Calculated properties

Q: What does DFT (PBEsol) give for trigonal Rb$_4$PtPdC$_4$ (P$\bar{3}$m1) ((0001) in-plane biaxial strain of +3%)?
A: The minimum optical phonon frequency ω$_{min}$ at the Γ point (imaginary modes negative) is 32.05 cm⁻¹.

Q: What does MACE-MPA-0 (machine-learned potential) give for Hf4Ni7Ge6 (Im-3m) (+1.6% uniaxial strain along [001])?
A: The atomic volume is 15 A^3/atom.

Task: estimate the DFT (PBEsol) result for orthorhombic Ca$_3$NAs ((010) in-plane biaxial strain of +1.5%).
Answer: theoretical direct band gap 0.877 eV

Q: What does DFT (PBE) give for ScCuS2 (P3m1) (at 3 GPa)?
A: The static k value is 20.

Q: What does DFT (PBEsol) give for tetragonal Pb$_5$OS$_4$ (I4/mmm)?
A: The atomic volume is 24 A^3/atom.

Task: estimate the AM05 result for cubic Li$_2$CuBi (Fm$\bar{3}$m) (pressurized to 16 GPa).
Answer: theoretical energy gap 0.0 eV

Task: estimate the DFT (PBE) result for hexagonal In$_2$ZrN$_2$S$_2$ (P$\bar{6}$m2) (pressurized to 8 GPa).
Answer: atomic volume 17 A^3/atom

Q: What does HSE06@PBE give for orthorhombic Ga$_5$AlAs$_6$ (Pmm2)?
A: The theoretical direct band gap is 1.446 eV.